Calculated properties

rutile SnO2 (P42/mnm), Sn-site Ag, charge -1, spin 1, about D2h symmetry, nucleus: Sn with 6 O at 2.02 to 2.08 Å, 3.19 Å from the atom with the most spin, mean of 2 alike / r2SCAN on HSE06 geometries (remark: the isotropic part lacks core polarization) / isotropic ¹¹⁹Sn hyperfine coupling a: 108 MHz / axial ¹¹⁹Sn hyperfine coupling b (A∥ = a + 2b): -2.35 MHz